| Formula | System | Method | Result |
|---|---|---|---|
| gaseous Zn(NEtMe)2⁺ | doublet, cation of: bis(ethylmethylamido)zinc | ωB97X-D3(BJ) | shortest Zn–N bond length (central atom to ligand) 1.779 Å; longest Zn–N distance from the central atom to a ligand 1.891 Å; θ_N-Zn-N 180 ° |
| gaseous [Zn(NH2)2]2 | - | PBE0-D3(BJ) | shortest Zn-N distance, centre to ligand 1.825 Å; longest Zn-N bond length, centre to ligand 2.008 Å; IAO atomic charge at the Zn center 1.39 e; Bader partial charge on the Zn centre 1.12 e; M···M distance (M = central atom) 2.865 Å |